Crystal, Symmetry, Case, Functional, Remark, Hole effective mass mh* harmonically averaged over directions [m₀]
H2CdGeO4, Pm, -, PBE, -, 1.550
Pb6S5Se, No. 12, (010) plane strained biaxially by +1.5%, PBE, doubtful, 0.155